Computed values

clean GaN(0001)-2×2 with Ga adatoms, neutral Y atom on Ga's site, 1.05 nm² cell / RPBE//r²SCAN+rVV10 (remark: r2SCAN+rVV10 missed its lab check; includes a rearrangement of the surface) / segregation energy E(adatom-bearing top-layer site) − E(atomic layer 5): -0.33 eV / ΔE_seg, 5th atomic layer → threefold outermost-layer site (< 0 if favourable): -1.71 eV / third-atomic-layer segregation energy referenced to the fifth atomic layer (negative if exothermic): -0.12 eV